DFT (r2SCAN) run on cubic Ti4Rh2N [Fd-3m] finished: CIE 1976 lightness = 76, a* = 2, b* value = -4, C*ab = 5